| crystal | space group | case | functional | remark | E_seg per He atom (bulk → relaxed cleavage surface, negative values weaken cohesion) [eV] | relative change in relaxed cleavage energy compared with the pristine crystal [%] | relaxed work of separation W_sep (both surfaces combined) [J/m2] |
|---|---|---|---|---|---|---|---|
| cubic iridium (Ir) | Fm-3m | cleavage fracture along a (111) sheet of He_i defects, helium sheet concentration 3.91/nm², equivalent to 1 in every 4 primitive planar cells, neutral supercell, split at an interlayer distance of 2.22 Å | r2SCAN meta-GGA | not checked against measurements | -6.55 | -81.4 | 0.939 |